Calculated properties

With PBEsol, we obtain for HfSi5C6 (R3) a mean electron mass of 0.44 m_e.
With AM05, we obtain for Li3Sb (Fm-3m) (+3.6% shear strain between [110] and [001]) a calculated band gap of 0.56 eV. Experiment gives unstrained Li3Sb (β, Fm-3m) a band gap of 1.25 eV.
With HSE06, we obtain for anti-CdCl2-type yttrium hypocarbide a density of states within about 0.4 eV of the Fermi level of 0.524 states/eV per atom.
With HSE06, we obtain for vanadium metal (Pm-3n) a calculated band gap of 0.00 eV. When V (Im-3m) is measured, the band gap is 0 eV (a metal, no gap).
With PBEsol, we obtain for Mg4ZnSe5 (R3m) a shear modulus (Hill average) of 16.57 GPa, a Young's modulus (Hill average) of 44.79 GPa, an elastic constant C11 of 77.30 GPa, an elastic constant C12 of 38.17 GPa and an elastic constant C13 of 33.86 GPa.
Calculations on ZrMn2O6 (P-31m) with r2SCAN (remark: not the ground state; without LO-TO splitting) yield a top optical phonon of 767 cm-1.
Calculations on WRu2Ni (P4/mmm) (+1% uniaxial strain along [001]) with r²SCAN+rVV10 yield a density of states within about 0.2 eV of the Fermi level of 0.522 states/eV per atom, a mean Fermi velocity of 5.030 10⁵ m/s, an energy relative to the unstrained cell of 1.011 meV/atom and a uniaxial stress, positive in tension of 2.425 GPa.
With PBEsol, we obtain for La3Y2LuSb3As3 (Cm) a density of states within about 0.4 eV of the Fermi level of 0.194 states/eV per atom, a shear modulus (Hill average) of 38.34 GPa, a Young's modulus (Hill average) of 96.90 GPa, a Poisson's ratio (Hill average) of 0.264, a longitudinal speed of sound in a polycrystal of 4.228 km/s and a transverse speed of sound in a polycrystal of 2.396 km/s.
Calculations on vanadium diboride (R-3m) (+1.6% uniaxial strain along [0001]) with SevenNet-0 (machine-learned potential) (remark: without LO-TO splitting) yield a top optical phonon of 972 cm-1.
With HSE06, we obtain for Pt4Pd3Au5 (Cm) a calculated band gap of 0.00 eV.
Calculations on BaCaMgTe3 (Cmcm) with r2SCAN yield an energy of formation of -1.67 eV/atom.
Calculations on MgMn2NAs (Cmcm) with r2SCAN yield a Poisson's ratio (Hill average) of 0.301, a longitudinal speed of sound in a polycrystal of 6.667 km/s, a transverse speed of sound in a polycrystal of 3.560 km/s and an elastic Debye temperature of 515.8 K.
With AM05, we obtain for MgZn2CdSTe3 (Pm) (remark: doubtful: it includes the strain energy of another functional's geometry) an energy of mixing from MgZn3STe3 and MgCd3STe3 in the Pm structure of -15.47 meV/atom.
Calculations on ZrIBr2 (Ama2) with HSE06+D3(BJ) (remark: doubtful) yield a calculated band gap of 0.83 eV.
Calculations on MgZnSSe (R3m) with optB88-vdW yield a calculated band gap of 1.59 eV.
With PBEsol, we obtain for Rh2PdAuNi4Ge4 (I4mm) (+0.8% biaxial strain in the (001) plane) a volume of 13.4 Å³/atom.
Calculations on Au2Ga2S3Se (C2) (on the lattice of Ag2Ga2S3Se) with HSE06 yield a mean distance to the nearest neighbour of 2.338 Å and a mean distance from the Au site to its 4 nearest neighbours of 2.666 Å.
Calculations on Pd2GeSi (Fm-3m) with PBEsol+DMFT yield a largest lasting moment of a d shell in the paramagnet of 0.011 μB, a largest instantaneous moment of a d shell of 0.751 μB and a mass enhancement of the quasiparticles of 1.013.
With PBEsol, we obtain for SnGe4Se4Te (R3m) (-0.75% biaxial strain in the (0001) plane) a lowest optical phonon at the zone centre (negative if imaginary) of 43.20 cm⁻¹.
Calculations on ZrAlC (P4/nmm) with TM yield an energy of formation of -0.61 eV/atom.
Calculations on Ti2NbAl9 (Fmmm) with r2SCAN yield a mean distance from Nb to its 12 nearest neighbours of 2.822 Å.
With r2SCAN, we obtain for Sc2RhSn (P4/mmm) a density of states within about 0.2 eV of the Fermi level of 0.511 states/eV per atom, a mean Fermi velocity of 4.437 10⁵ m/s, a Drude plasma energy (mean over directions) of 4.144 eV, a Drude plasma energy (in the basal plane) of 3.993 eV, a Drude plasma energy (along c) of 4.431 eV and a resistivity times mean free path, ρλ (mean over directions) of 15.62 10⁻¹⁶ Ω m².
With SCAN+rVV10, we obtain for Hf3SiC (Cmcm) a density of states within about 0.2 eV of the Fermi level of 0.486 states/eV per atom.
Calculations on CdHg3STe3 (Amm2) (+1.6% biaxial strain in the (001) plane, other dimensions held) with GAM yield a lowest optical phonon at the zone centre (negative if imaginary) of 19.03 cm⁻¹.